Calculations on TiCu4ZnAl2 (P4/mmm) with PBEsol (remark: without LO-TO splitting) yield a highest zone-center phonon frequency of 329 cm⁻¹.